Computed values

formula; case; method; remark; segregation energy from the film center, negative if favorable [eV per Sm]
isolated slab with 6 metal-atom layers built from bulk ferroelectric Pca21 Hf0.5Zr0.5O2 in the (100) orientation; polar axis c, Hf and Zr in alternating planes, 1×2 cell, bare, doped with 2 Sm for Hf and 1 O vacancy per 51 Å² cell, dopants in the outermost cation layer at the face with the lower vacuum level before doping; r²SCAN+rVV10; "this method missed its lab check; the doped film is only metastable; the doped film is only metastable with the dopants in the middle; includes a rearrangement of a face with the dopants in the middle"; -0.782